Computed values

We ran r²SCAN ΔSCF on r²SCAN+rVV10 geometries on a surface N atom (bonded to 2 Si, and to B of the adsorbate; 0.3 Å below the adsorbate-free surface's top heavy atom) beside reacted BCl3 (split into BCl2 (on N and Si) and Cl (on Si)) on pristine β-Si3N4(0001) (surface coverage 0.67 nm⁻²) (remark: its lab check passed, but had no case like this; the surface is metastable, as it has a lower form; other products may be lower) and found that its N 1s core-electron binding energy (CEBE) from the adsorbate-free substrate's vacuum level on a scale anchored to one measured line is 403.84 eV, its ΔBE(N 1s) vs. the substrate peak is 1.20 eV, its ΔBE_initial(N 1s) vs. substrate peak is 0.92 eV and its final-state (screening) contribution to the N 1s binding energy shift from the substrate line is 0.28 eV.

We ran HSE06 ΔSCF on r²SCAN+rVV10 geometries on an N atom (in C9H17N2Zr; bonded to 2 C and Zr; N-C 1.44 to 1.46 Å, N-Zr 2.05 Å) of reacted ZrCp(NMe2)3 (split into C9H17N2Zr (on O) and C2H6N (on Si)) on surface of dried amorphous SiO2, with exposed Si atoms under strain and 1.4 free OH per square nanometre (surface coverage 0.69 nm⁻²) (remark: its lab check passed, but had no case like this; one small patch, and a learned potential made the glass; the surface is metastable, as it has a lower form; other products may be lower) and found that its N 1s core-electron binding energy (CEBE) from the adsorbate-free substrate's vacuum level on a scale anchored to one measured line is 403.23 eV.